First-principles data

* elementary step (CH3)3CNH2* → CH3C(CH2)(CH3)NH2* + H* on PF3-covered Ru(0001) with 2.9 preadsorbed PF3 per nm², 1.02 nm² cell: harmonic transition-state theory on optB88-vdW//rev-vdW-DF2 (remark: the same calculation in rev-vdW-DF2 missed its lab check on clean surfaces' barriers; may be too fast, as any rise to the separated fragments isn't counted) log10 of the forward rate constant in s⁻¹ (200 °C) 4.5, log10 of the forward rate constant in s⁻¹ (300 °C) 5.8, log10 of the forward rate constant in s⁻¹ (400 °C) 6.8